Simulation summary

With MS2, we obtain for Ti2NI in P-6m2, no. 187 a calculated band gap E_g of 0.00 eV.
With PBE, we obtain for Zn2CdSe3 in Cmc21 a m_e* of 0.08 m₀.
With PBE+D3(BJ), we obtain for bismuth phosphide in R3m, no. 160 a formation enthalpy of 0.05 eV per atom.
With PBEsol, we obtain for ordered ZrS1.25Se0.75 in Cm, no. 8 a formation enthalpy of -1.48 eV per atom.